Q: What does HSE06 hybrid DFT give for Cs$_2$Pb$_2$I$_5$Br in #139 (remark: doubtful: it includes the strain energy of another functional's geometry)?
A: The alloy formation enthalpy from the Pm-3m parent compounds CsPbBr$_3$ and CsPbI$_3$ is 3.307 meV/atom.